Simulation summary

When ZnO (P63mc) (WZ, (10-11)[-12-10] shear loading, other σij = 0) is calculated with r²SCAN, the strain normal to the plane (at 1.4% shear strain) is 0.0 %, the strain normal to the plane (at 3.5% shear strain) is 0.0 %, the strain normal to the plane (at 7% shear strain) is 0.0 %, the strain normal to the plane (at 10.5% shear strain) is 0.1 %, the strain normal to the plane (at 14% shear strain) is 0.2 % and the strain normal to the plane (at 17.5% shear strain) is 0.2 %. When TiN (Fm-3m) (isotropic in-plane tensile strain, (111) orientation, out-of-plane lattice spacing optimized) is calculated with r²SCAN (remark: past the first instability in r2SCAN), the strain normal to the plane (at 20% biaxial strain) is -16.6 %. When Au (Fm-3m) (shear plane (110), shear direction [001], remaining stresses zero) is calculated with r²SCAN, the strain normal to the plane (at 1.4% shear strain) is 0.0 %, the strain normal to the plane (at 3.5% shear strain) is -0.1 % and the strain normal to the plane (at 7% shear strain) is -1.0 %. When CaF2 (Fm-3m) (fluorite, sheared on the (111) plane in the [11-2] direction, all other stresses relaxed to zero) is calculated with r²SCAN, the strain normal to the plane (at 1.4% shear strain) is 0.0 %, the strain normal to the plane (at 3.5% shear strain) is 0.0 %, the strain normal to the plane (at 7% shear strain) is 0.1 %, the strain normal to the plane (at 10.5% shear strain) is 0.3 % and the strain normal to the plane (at 14% shear strain) is 0.5 %. We ran r²SCAN on InP (F-43m) (isotropic in-plane tensile strain, (111) orientation, out-of-plane lattice spacing optimized) and found that its strain normal to the plane (at 12% biaxial strain) is -5.5 %, its strain normal to the plane (at 14% biaxial strain) is -6.2 %, its strain normal to the plane (at 16% biaxial strain) is -6.9 %, its strain normal to the plane (at 18% biaxial strain) is -7.5 %, its strain normal to the plane (at 20% biaxial strain) is -8.2 % and its strain normal to the plane (at 22% biaxial strain) is -8.8 %. When NiAl (Pm-3m) (in shear on (112) along [-1-11], other stresses relaxed) is calculated with r²SCAN, the strain normal to the plane (at 42% shear strain) is 5.9 %, the strain normal to the plane (at 45.5% shear strain) is 5.3 %, the strain normal to the plane (at 49% shear strain) is 4.5 % and the strain normal to the plane (at 52.5% shear strain) is 3.6 %. When Ru (P63/mmc) (under a constant hydrostatic pressure of 8 GPa, in shear on (0001) along [1-100], other stresses relaxed, stress and strain counted from the hydrostatic state) is calculated with r²SCAN, the strain normal to the plane (at 1.4% shear strain) is 0.0 %, the strain normal to the plane (at 3.5% shear strain) is 0.1 %, the strain normal to the plane (at 7% shear strain) is 0.4 %, the strain normal to the plane (at 10.5% shear strain) is 0.8 %, the strain normal to the plane (at 12.2% shear strain) is 1.1 % and the strain normal to the plane (at 14% shear strain) is 1.4 %. We ran r²SCAN on W (Im-3m) (shear plane (112), shear direction [-1-11], isotropic tension held at 2 GPa, remaining stresses relaxed, with the hydrostatically expanded crystal as the stress and strain reference) and found that its strain normal to the plane (at 19.2% shear strain) is 1.8 % and its strain normal to the plane (at 21% shear strain) is 2.0 %. We ran r²SCAN on AlAs (F-43m) (in shear on (111) along [1-10], other stresses relaxed) and found that its strain normal to the plane (at 1.4% shear strain) is 0.0 %, its strain normal to the plane (at 3.5% shear strain) is 0.0 %, its strain normal to the plane (at 7% shear strain) is 0.0 %, its strain normal to the plane (at 10.5% shear strain) is 0.1 %, its strain normal to the plane (at 14% shear strain) is 0.1 % and its strain normal to the plane (at 17.5% shear strain) is 0.1 %. We ran r²SCAN on an ordered alloy with As on 1 of 8 Si sites in Si (Fd-3m) (neutral Si7As cell of symmetry P-43m, in shear on (111) along [11-2], other stresses relaxed) and found that its strain normal to the plane (at 42% shear strain) is -0.7 %, its strain normal to the plane (at 45.5% shear strain) is -1.7 %, its strain normal to the plane (at 49% shear strain) is -2.7 % and its strain normal to the plane (at 52.5% shear strain) is -2.4 %. When a periodically ordered alloy containing 1 P_N per 8 N lattice sites in AlN (P63mc) (B4 parent lattice, cell formula Al8N7P, cell symmetry P3m1, total charge 0, shear plane (10-10), shear direction [-12-10], all other stresses zero) is calculated with r²SCAN, the strain normal to the plane (at 21% shear strain) is 2.9 %. When CeO2 (Fm-3m) (fluorite-type structure, in shear on (001) along [110], other stresses relaxed) is calculated with r²SCAN (remark: past the first instability in r2SCAN), the strain normal to the plane (at 24.5% shear strain) is 2.0 %, the strain normal to the plane (at 28% shear strain) is 2.7 %, the strain normal to the plane (at 29.8% shear strain) is 3.0 %, the strain normal to the plane (at 31.5% shear strain) is 3.4 % and the strain normal to the plane (at 35% shear strain) is 4.2 %. We ran r²SCAN on Al2O3 (R-3c) (corundum phase, relaxed shear deformation on the (11-20) plane in the [1-100] direction) (remark: past the first instability in r2SCAN) and found that its strain normal to the plane (at 17.5% shear strain) is 2.5 %, its strain normal to the plane (at 19.2% shear strain) is 3.1 % and its strain normal to the plane (at 21% shear strain) is 3.6 %. We ran r²SCAN on Mo (Im-3m) (in shear on (110) along [1-10], other stresses relaxed) and found that its strain normal to the plane (at 1.4% shear strain) is 0.0 %, its strain normal to the plane (at 3.5% shear strain) is 0.1 %, its strain normal to the plane (at 7% shear strain) is 0.4 %, its strain normal to the plane (at 10.5% shear strain) is 1.1 %, its strain normal to the plane (at 14% shear strain) is 2.1 % and its strain normal to the plane (at 15.8% shear strain) is 2.9 %. When WSi2 (I4/mmm) (C11b phase, sheared on the (110) plane in the [1-11] direction at a fixed hydrostatic pressure of −2 GPa, remaining stresses relaxed, stress and strain measured from the hydrostatically loaded crystal) is calculated with r²SCAN, the strain normal to the plane (at 1.4% shear strain) is 0.0 %, the strain normal to the plane (at 3.5% shear strain) is 0.1 %, the strain normal to the plane (at 7% shear strain) is 0.4 %, the strain normal to the plane (at 10.5% shear strain) is 0.9 %, the strain normal to the plane (at 14% shear strain) is 1.5 % and the strain normal to the plane (at 17.5% shear strain) is 2.3 %. We ran r²SCAN on C (Fd-3m) ((111)[11-2] shear at a constant hydrostatic pressure of 8 GPa, other stress components relaxed, stress and strain relative to the hydrostatic state) and found that its strain normal to the plane (at 1.4% shear strain) is 0.0 %, its strain normal to the plane (at 3.5% shear strain) is 0.1 %, its strain normal to the plane (at 7% shear strain) is 0.2 %, its strain normal to the plane (at 10.5% shear strain) is 0.4 %, its strain normal to the plane (at 14% shear strain) is 0.7 % and its strain normal to the plane (at 17.5% shear strain) is 1.1 %. When Ir (Fm-3m) (shear plane (111), shear direction [-1-12], remaining stresses zero) is calculated with r²SCAN, the strain normal to the plane (at 1.4% shear strain) is 0.0 %, the strain normal to the plane (at 3.5% shear strain) is 0.1 %, the strain normal to the plane (at 7% shear strain) is 0.4 %, the strain normal to the plane (at 10.5% shear strain) is 1.0 % and the strain normal to the plane (at 14% shear strain) is 1.8 %. We ran r²SCAN on a periodically ordered alloy containing 1 Sn_Ge per 2 Ge lattice sites in Ge (Fd-3m) (F-43m GeSn cell, zero net charge, (111)[11-2] shear deformation with all other strains free to relax) and found that its strain normal to the plane (at 21% shear strain) is 0.2 %, its strain normal to the plane (at 24.5% shear strain) is 0.1 %, its strain normal to the plane (at 28% shear strain) is -0.1 % and its strain normal to the plane (at 31.5% shear strain) is -0.1 %. When MoSi2 (I4/mmm) (C11b structure, (001)[100] shear, all other stress components relaxed) is calculated with r²SCAN, the strain normal to the plane (at 1.4% shear strain) is 0.0 %, the strain normal to the plane (at 3.5% shear strain) is 0.0 %, the strain normal to the plane (at 7% shear strain) is 0.1 %, the strain normal to the plane (at 10.5% shear strain) is 0.4 %, the strain normal to the plane (at 14% shear strain) is 0.8 % and the strain normal to the plane (at 17.5% shear strain) is 1.3 %. When Rh (Fm-3m) (shear plane (001), shear direction [100], remaining stresses zero) is calculated with r²SCAN, the strain normal to the plane (at 1.4% shear strain) is 0.0 %, the strain normal to the plane (at 3.5% shear strain) is 0.2 %, the strain normal to the plane (at 7% shear strain) is 0.8 %, the strain normal to the plane (at 10.5% shear strain) is 1.7 %, the strain normal to the plane (at 12.2% shear strain) is 2.4 % and the strain normal to the plane (at 14% shear strain) is 3.1 %. We ran r²SCAN on RuAl (Pm-3m) (shear plane (110), shear direction [001], remaining stresses zero) (remark: run without spin, though a magnetic state lies lower at the highest stress) and found that its strain normal to the plane (at 1.4% shear strain) is 0.0 %, its strain normal to the plane (at 3.5% shear strain) is 0.2 %, its strain normal to the plane (at 7% shear strain) is 0.7 %, its strain normal to the plane (at 10.5% shear strain) is 1.5 %, its strain normal to the plane (at 14% shear strain) is 2.5 % and its strain normal to the plane (at 17.5% shear strain) is 3.6 %. When Ta (Im-3m) (shear plane (112), shear direction [-1-11], isotropic tension held at 2 GPa, remaining stresses relaxed, with the hydrostatically expanded crystal as the stress and strain reference) is calculated with r²SCAN (remark: past the first instability in r2SCAN), the strain normal to the plane (at 17.5% shear strain) is 0.9 %, the strain normal to the plane (at 19% shear strain) is 1.0 %, the strain normal to the plane (at 21% shear strain) is 1.1 % and the strain normal to the plane (at 24.5% shear strain) is 1.5 %. When HfO2 (P21/c) (baddeleyite phase, a < b < c, β = 100°, equibiaxial tensile strain in the (001) plane, relaxed along the plane normal) is calculated with r²SCAN, the strain normal to the plane (at 6% biaxial strain) is -3.7 %. We ran r²SCAN on SrTiO3 (Pm-3m) (cubic perovskite structure, in shear on (110) along [001], other stresses relaxed) (remark: in r2SCAN the structure is unstable, or nearly so, even before it's strained) and found that its strain normal to the plane (at 42% shear strain) is 9.1 %, its strain normal to the plane (at 45.5% shear strain) is 10.7 %, its strain normal to the plane (at 49% shear strain) is 12.2 % and its strain normal to the plane (at 52.5% shear strain) is 13.6 %.